First-principles data

Task: estimate the G0W0@ωB97X-D3(BJ)//ωB97X-D3(BJ) result for gaseous GaMe(Me-amd) (name: (N,N'-dimethylacetamidinato)(methyl)gallium) (remark: not checked against measurements).
Answer: E_B of occupied level 13 (numbered from the HOMO, degenerate levels grouped) 14.6 eV, E_B of occupied level 14 (numbered from the HOMO, degenerate levels grouped) 14.9 eV, E_B of occupied level 15 (numbered from the HOMO, degenerate levels grouped) 15.7 eV, E_B of occupied level 16 (numbered from the HOMO, degenerate levels grouped) 16.4 eV, E_B of occupied level 17 (numbered from the HOMO, degenerate levels grouped) 16.5 eV and E_B of occupied level 18 (numbered from the HOMO, degenerate levels grouped) 17.5 eV

Task: estimate the LC-ωPBE-D3(BJ)/SMD//B3LYP-D4 result for the Ge–O bond-breaking reaction in aqueous OH⁻ etching of SiGe oxide, modeled by the Ge(OH)3-OSiH3 cluster (no further explicit waters, etchant at 1 mol/L, associative path) (remark: this method missed its lab check; the change with temperature is unreliable; with so few waters the barrier may be far off).
Answer: per-bond log10 TST rate (rate in s⁻¹) for 1 M etchant at T = 80 °C 6.1

Task: estimate the GGA-PBEsol result for rutile-structured TiO2 with Bi-for-Ti and F-for-O substitutions (1 and 1, respectively, per 16-f.u. supercell) (most stable of the configurations tested, unstressed P1 structure, axes as in ideal rutile with a ≤ b) (remark: not checked against measurements; the rutile cell can't hold a distortion that may lower it).
Answer: unit-cell dimension a 4.645 Å, lattice parameter b 4.648 Å, cell length c 2.995 Å, cell volume divided by the number of formula units 32.31 Å³ and maximum lattice angle deviation from 90° 1.4 °

Task: estimate the optB88-vdW//rev-vdW-DF2 result for the reaction Ni(Me-amd)2(g) + 4 O2(g) → Ni(s) + 4 CO2(g) + 4 HCN(g) + 7 H2(g) (Me-amd: N,N'-dimethylacetamidinate) (remark: this method missed its lab check, putting depositions too far uphill).
Answer: reaction energy from total electronic energies -9.41 eV, reaction free energy ΔG(T = 200 °C, p_i = 1 bar for each gas) -17.21 eV, reaction free energy ΔG(T = 300 °C, p_i = 1 bar for each gas) -18.50 eV and reaction free energy ΔG(T = 400 °C, p_i = 1 bar for each gas) -19.81 eV